RbKCuVSe4 (space group C2/c) by r2SCAN+rVV10 → shear modulus 10 GPa, Young's modulus E 27 GPa
Y6AuTe5 (space group P-3m1) by r2SCAN+D4 → shear modulus 28 GPa, Young's modulus E 74 GPa
Co5Pt4 (space group I4/mmm), neutral Pt vacancy, Pt-rich by r2SCAN → E_form 1.68 eV
Sc2WAl3 (103) surface (space group P4/mmm) by r2SCAN → surface energy per unit area 1.55 J/m^2
MgCN2 (space group R-3m) by r2SCAN+rVV10 → incompressibility 109 GPa
ZnIn2(P2S6)2 (space group P2) by evGW0 → calculated energy gap 3.06 eV
CaY7Si3O16(AsO4) (space group P1), (11-1) surface by r2SCAN → surface energy per unit area 1.04 J/m^2
Hf3TaC3N (space group Pm-3m) by r2SCAN → ΔH_f -1.25 eV per atom
Na2Si4O9 (space group P63/m) by r2SCAN+rVV10 (remark: with most of the surface rearranged) → elongation of the equilibrium morphology 1.08, particle flatness (Wulff model) 1, average surface energy γ_avg of the Wulff particle 1.19 J/m^2, nanoparticle formation energy (size 5 nm) -2.729 eV per atom, ECS sphericity 0.94
Cs2Sc4S5 (space group P-1), no spin by r2SCAN+rVV10 → atomic volume 31.7 Å³/atom
Li8Al (space group I4/mmm) by r2SCAN → ΔH_f -0.03 eV per atom
CsPdSe (space group P21/c) by r2SCANh → atomic volume 31.3 Å³/atom